DFT results

| Crystal | Space group | System | Method | Remark | Result |
|---|---|---|---|---|---|
| amorphous Ta2O5 with 4.7 OH/nm² | - | reaction aniline → NHPh* + H* (by N-H scission), 1.27 nm² periodic slab, gas held at 10 Pa | transition-state theory on rev-vdW-DF2//r2SCAN+rVV10 | this method missed its lab check on sticking probabilities; one patch of a glass that a learned potential made; the slab has a lower form; with estimated vibrations | log10 k_fwd (k_fwd in s⁻¹, adsorbed reactant) at 250 °C 0.6 |
| gas-phase ion-pair formation e⁻ + LaCl3(NCMe) → LaCl3⁻ + MeCN⁺ + e⁻ | - | NCMe: acetonitrile | PBE0-D3(BJ)//ωB97X-D3(BJ) | not checked against measurements | Eth (thermochemical, 0 K) 11.46 eV |
| monoclinic (P21/c) Hf0.5Zr0.5O2 with Sc on 3.12% of the cation sites and Ta on 3.12% of the cation sites | - | stress-free, one quasi-random Hf15Zr15ScTaO64 cell | r2SCAN+rVV10 | - | effective coordination number of Ta 6.6; mean interatomic distance from Ta to its bonded neighbors 2.044 angstrom; effective coordination number of O 3.4; mean interatomic distance from O to its bonded neighbors 2.131 angstrom |
| TiN(100) (clean surface) | - | full inhibitor layer of diethyl disulfide (bound by Et2S2 → 2 C2H5S*), 2.8 molecules per nm² in a 1.78 nm² surface cell | r2SCAN+rVV10 | this method missed its lab check on layers' densities and losses; its electronic state is in doubt | average reaction energy per molecule -2.77 eV; ΔE_rxn for re-adsorbing the most weakly bound molecule -2.45 eV |
| amorphous Ga-Zn oxide (Ga:Zn = 2:1) | - | O atom (bonded to 2 Ga and 1 Zn; 3.36 Å from the defect) at an O vacancy (charge +2; the missing O was bonded to 3 Ga; nearest metals Ga at 2.4 Å, Ga at 2.5 Å, Ga at 2.6 Å, Ga at 2.8 Å and Zn at 3.0 Å) | LAK on r2SCAN geometries | such values missed their lab check; a learned potential made the glass; includes a lasting rearrangement of the glass | ¹⁷O quadrupolar coupling constant C_Q 4.81 MHz |
| tetragonal (P42/nmc) HfO2 with Sn on 6.25% of the cation sites | - | stress-free, one quasi-random Hf30Sn2O64 cell | r2SCAN meta-GGA | the same calculation in r2SCAN+rVV10 missed its lab check; the tetragonal cell has distorted in this method | E − E_Pca2_1 69.4 meV per formula unit |
| Ni4 cluster on Ta(110) | - | lowest-energy geometry found, no chemical reaction with the support | r2SCAN+rVV10 | this method missed its lab check | average adatom–adatom binding energy per atom of the cluster, isolated-adatom reference (positive = attractive) 0.08 eV; ΔE for detaching one adatom to infinite separation on the surface 0.11 eV; formation energy per metal atom (reference: bulk metal) -0.19 eV; per-atom atomisation energy of the adsorbed cluster into gas-phase atoms, leaving the clean slab 5.04 eV; dissociation energy into adsorbed 2-atom and 2-atom clusters 0.18 eV |
| electron-induced dipolar dissociation of gaseous AlH2(NCO) into H⁻ and AlH(NCO)⁺ | - | - | CCSD(T)//ωB97X-D3(BJ) | not checked against measurements | Eth (thermochemical, 0 K) 10.17 eV |
| bare Mo(110) surface | - | reaction Mo(NtBu)2(NMe2)2 → Mo(NtBu)2(NMe2)* + NMe2* (Mo(NtBu)2(NMe2)2 = bis(tert-butylimido)bis(dimethylamido)molybdenum) at a full inhibitor layer of acetylacetone (enol) (bound by Hacac → C5H7O2* + ½ H2; 3.3 per nm²), less one molecule per cell,, supercell area of 1.54 nm² | optB88-vdW//r2SCAN+rVV10 | not checked against measurements; a product has no bond to the surface, and might desorb | reaction energy before product desorption, relative to the separated reactants -0.55 eV |
| ZnHf5Sb3 | P63/mcm, No. 193 | r²SCAN geometry | r2SCAN meta-GGA | - | mean Fermi velocity vF 4.04 ×10⁵ m/s |
| Si_i point defect near the SiO2-on-Si3N4 interface | - | 6.6 Å into the amorphous Si3N4 from interface 2, bonded to 4 N at charge +4, bonded to 1 H + 2 N + 1 Si at charge -2 | HSE06 hybrid DFT | one site in one model; the defect moves or rebonds away from this site | net spin magnetic moment in charge state +1 1 Bohr magnetons; shortest bond distance from the Si atom, to a neighbouring N, charge state +1 1.722 angstrom; intrinsic atomic orbital charge, Si atom, q = +1 1.19 e; maximum on-site spin moment from Hirshfeld partitioning, on Si, charge state +1 0.41 Bohr magnetons |
| silicon (Si) | - | Ta_i migration, path: the lowest for long-range travel, charge 0 | HSE06 hybrid DFT | a change of spin could lower the barrier | migration barrier 2.58 eV |
| gas-phase reaction [GaCl2(NEt2)]2 → 2 GaCl2(NEt2) | - | - | a collision-limit estimate on r2SCAN-D4//PBE0-D3(BJ) | not checked against measurements | upper limit of log10 k∞ (k∞ in s⁻¹) at 200 °C -4.4; upper limit of log10 k∞ (k∞ in s⁻¹) at 300 °C 0.0; upper limit of log10 k∞ (k∞ in s⁻¹) at 400 °C 3.0 |
| scandium-doped wurtzite AlN (8.33% of cation sites) | - | (0001) film, biaxial strain ε = +1%, one quasi-random cation arrangement in an Al44Sc4N48 cell | r2SCAN+rVV10 | this method missed its lab check | εxx^∞ (x ⊥ c) 4.42; extraordinary component of the high-frequency dielectric tensor, E ∥ c 4.61 |
| a-Ga2O3 | - | O atom (bonded to 3 Ga; 2.81 Å from the defect) at an O vacancy (charge 0; the missing O was bonded to 2 Ga; nearest metals Ga at 1.3 Å, Ga at 1.6 Å, Ga at 3.0 Å, Ga at 3.5 Å and Ga at 3.7 Å) | r2SCAN meta-GGA | not checked against measurements; a learned potential made the glass; includes a lasting rearrangement of the glass; with the core hole its sign may differ | O 1s binding energy shift in the initial-state approximation, relative to the O mean in the pristine film -0.47 eV; initial-state O 1s core-level binding energy shift relative to the same atom in the defect-free structure -0.26 eV |
| amorphous In-Ga-Zn oxide (In:Ga:Zn = 1:1:2) | - | O atom (bonded to 1 Ga and 3 Zn; 2.79 Å from the defect) at an O vacancy holding two H (charge +2; as one H on metal and a hydroxyl; the missing O was bonded to 1 In, 1 Ga and 2 Zn; nearest metals In at 2.0 Å, Zn at 2.2 Å, Zn at 2.4 Å, Ga at 2.6 Å and Zn at 3.5 Å) | HSE06 on r2SCAN geometries | such values missed their lab check; a learned potential made the glass; includes a lasting rearrangement of the glass; the sign means little, as η is near 1 | ¹⁷O quadrupolar coupling constant C_Q -3.35 MHz |
| aqueous cleavage of the Si-Si bond of Si(OSiH3)2(SiH3)-SiH3 (a cluster model of silicon under its native oxide) by water | - | 3 additional explicit water molecules, pure water, direct pathway without an adduct | ωB97M-V/SMD//B3LYP-D4 | this method missed its lab check; the change with temperature is unreliable | ΔG‡ at 80 °C (maximum rise in G from the reactants or any prior minimum) 99.2 kJ mol⁻¹; log10 of the Eyring rate constant per bond (s⁻¹) in pure water at 80 °C -1.8; ΔG‡ at 160 °C (maximum rise in G from the reactants or any prior minimum) 112.6 kJ mol⁻¹; log10 of the Eyring rate constant per bond (s⁻¹) in pure water at 160 °C -0.6 |
| transformation of Ge(OH)3(OGe(OH)3) into GeCl(OH)3 and Ge(OH)4 by reaction with HCl under aqueous conditions | - | 1 mol dm⁻³ in pure water, undissociated forms, no explicit solvent | PBE0-D3(BJ)/SMD//B3LYP-D4 | checked against only a few measurements | reaction free energy at 25 °C -38.5 kJ mol⁻¹ |
| sublimation Cu2(C11H23N2O)2(s) → Cu2(C11H23N2O)2(g) (C11H23N2O has SMILES CC(C)N=C([N-]C(C)C)OC(C)(C)C) | - | molecular solid, Pbca (No. 61), 4 formula units per unit cell | r2SCAN-D4//rev-vdW-DF2 | the same calculation in rev-vdW-DF2 missed its lab check on differences between like compounds | sublimation energy at 0 K without ZPE 148.9 kJ mol⁻¹; latent heat of sublimation at 298 K 144.8 kJ mol⁻¹; static sublimation energy (D4 dispersion term only) 105.7 kJ mol⁻¹ |
| cleavage of fluorine from surface-bound CH3F, with CH3 and F both staying adsorbed, on θ-CuAl2(001) terminated by aluminum | - | - | RPBE//rev-vdW-DF2 | a structure isn't fully relaxed | activation barrier relative to the adsorbed reactant 0.39 eV; saddle-point energy with respect to the gaseous reactant 0.49 eV |
| wurtzite Ga0.75Sc0.25N with B on 2.08% of the cation sites | - | stress-free, one quasi-random Ga35Sc12BN48 cell, lowest unconstrained path found for polarization reversal in 48 formula units | HSE06 on r2SCAN+rVV10 geometries | - | theoretical energy band gap (at the transition state) 3.3 eV |
| low-density amorphous InGaZnO4 (5.24 g/cm³) | - | In atom (neighbours O at 2.10, 2.12, 2.15, 2.23, 2.29 and 2.38 Å; nearest metal Zn at 3.14 Å), pristine structure from quench run 5 | LAK ΔSCF on r2SCAN geometries | not checked against measurements; a learned potential made the glass | XPS chemical shift ΔEb of the In 3d level relative to its mean in the defect-free film -0.09 eV |
| Cu2O(100) with 5.6×10¹⁴ cm⁻² bridging OH (copper native oxide model) | - | reaction Ru(EtCp)2 → C14H17Ru* + H* (by C-H scission, and then H2O leaves to the gas; Ru(EtCp)2 = bis(ethylcyclopentadienyl)ruthenium) at a full inhibitor layer of acetylacetone (enol) (bound by Hacac + OH* → C5H7O2* + H2O; 2.8 per nm²), less one molecule per cell,, supercell area of 1.43 nm² | r2SCAN+rVV10 | - | H–O distance between the reacting atoms in the transition state 1.33 angstrom; C–Cu distance between the reacting atoms in the transition state 1.94 angstrom; C–H distance between the reacting atoms in the transition state 1.35 angstrom; O–Cu distance between the reacting atoms in the transition state 2.65 angstrom |
| amorphous InGaZnO_x (In/Ga/Zn molar ratio 1/3/6) | - | Zn atom (bonded to 4 O; 2.41 Å from the defect) at interstitial H (charge +1; as a hydroxyl; nearest metals Zn at 2.2 Å, Zn at 2.4 Å, Zn at 2.4 Å, Ga at 2.6 Å and Zn at 2.8 Å) | LAK on r2SCAN geometries | such values missed their lab check; a learned potential made the glass; includes a lasting rearrangement of the glass | ⁶⁷Zn NQCC (C_Q) 15.0 MHz |